Simulation summary

With DFT (r2SCAN), we obtain for Fe8C (I4/mmm) a ρ of 7.58 g/cm3, an E_compound − E_competing phases of 54 meV atom⁻¹, a cohesive energy of the solid of 4.94 eV atom⁻¹ and a Fermi-level density of states of 0.46 per eV per atom.
With r2SCAN+U+rVV10, we obtain for Mn2CaO4 (Cmcm) a ρ of 4.80 g/cm3 and an E_compound − E_competing phases of 43 meV atom⁻¹. In the lab, Mn2CaO4 (marokite, Pbcm) shows a density of 4.64 g/cm³ (single crystal).
With r2SCAN+rVV10, we obtain for TlRbSe (C2/m) a ρ of 5.95 g/cm3, an E_compound − E_competing phases of -44 meV atom⁻¹ and a cohesive energy of the solid of 2.85 eV atom⁻¹.
Calculations on Sn2V3Se2 (C2) with DFT (r2SCAN) yield a ρ of 6.62 g/cm3, an E_compound − E_competing phases of 237 meV atom⁻¹ and a cohesive energy of the solid of 4.06 eV atom⁻¹.
With r2SCAN+rVV10, we obtain for C4H8S2 (P-1) a ρ of 1.45 g/cm3, an E_compound − E_competing phases of 78 meV atom⁻¹ and a cohesive energy of the solid of 4.08 eV atom⁻¹.
With DFT (r2SCAN), we obtain for sodium aurate (NaAuO2) (C2/m) a ρ of 7.84 g/cm3, an E_compound − E_competing phases of 9 meV atom⁻¹ and a cohesive energy of the solid of 3.44 eV atom⁻¹.
With r2SCAN+rVV10, we obtain for NaAg2SeI (Fmm2) a ρ of 5.81 g/cm3, an E_compound − E_competing phases of 94 meV atom⁻¹ and a cohesive energy of the solid of 2.90 eV atom⁻¹.
Calculations on CdNH3I2 (R3m) with optB86b-vdW yield a ρ of 3.72 g/cm3 and an E_compound − E_competing phases of 42 meV atom⁻¹.
Calculations on stannite-type HgCu2SiTe4 with r2SCAN+rVV10 yield a ρ of 6.53 g/cm3, an E_compound − E_competing phases of 0 meV atom⁻¹ and a cohesive energy of the solid of 3.11 eV atom⁻¹. As measured, HgCu2SiTe4 (I-42m) has a density of 6.5416 g/cm³ (tetragonal, calculated from X-ray cell).
Calculations on calcium titanium silicate (CaTiSiO5) (C2/c) with r2SCAN+U yield a ρ of 3.53 g/cm3 and an E_compound − E_competing phases of -29 meV atom⁻¹. When it is measured, the density is 3.53 g/cm³ (titanite, calculated from X-ray cell).
With DFT (r2SCAN), we obtain for Tl2TeO6 (P312) a ρ of 8.68 g/cm3, a cohesive energy of the solid of 3.47 eV atom⁻¹ and a Fermi-level density of states of 0.025 per eV per atom.
Calculations on Bi2CdMg2 (Pbcn) with DFT (r2SCAN) yield a ρ of 6.59 g/cm3, an E_compound − E_competing phases of 59 meV atom⁻¹, a cohesive energy of the solid of 1.97 eV atom⁻¹ and a Fermi-level density of states of 0.02 per eV per atom.
With DFT (r2SCAN), we obtain for YLuKRbO4 (Pmma) a ρ of 5.82 g/cm3, an E_compound − E_competing phases of 8 meV atom⁻¹ and a cohesive energy of the solid of 5.65 eV atom⁻¹.
Calculations on Ni6SiAs2 (P-62m) with DFT-PBE yield a ρ of 8.04 g/cm3, a cohesive energy of the solid of 4.69 eV atom⁻¹ and a Fermi-level density of states of 0.64 per eV per atom.
With DFT-PBE, we obtain for Zr5Ca2O12 (P1) a ρ of 4.95 g/cm3, an E_compound − E_competing phases of 8 meV atom⁻¹ and a cohesive energy of the solid of 7.15 eV atom⁻¹.
With r2SCAN+rVV10, we obtain for BeSbF5 (P21) a ρ of 3.76 g/cm3, an E_compound − E_competing phases of 33 meV atom⁻¹ and a cohesive energy of the solid of 4.50 eV atom⁻¹.